First-principles data

Crystal	Symmetry	Functional	Result
tetragonal InIr2NiB	P4/mmm	r2SCAN	interband contribution to ε2 at 3 eV 11; interband contribution to ε2 at 5 eV 8.1
Cs2MoCl6	Fm-3m	r2SCAN+U+rVV10	zz component of the Cs electric-field-gradient tensor in its principal axis system 1.21 ×10²¹ V/m²; Cs-site field-gradient asymmetry parameter 0.00; magnitude of CQ(Cs) 0.101 MHz; highest ν_NQR(Cs) 0.022 MHz; zz component of the Mo electric-field-gradient tensor in its principal axis system 15.7 ×10²¹ V/m²; Mo-site field-gradient asymmetry parameter 0.00
monoclinic IrPdO4	P2/m	r2SCAN	B0 200 GPa
monoclinic PuLiCsO3	P21/m	r2SCAN	formation energy per atom -2.62 eV per atom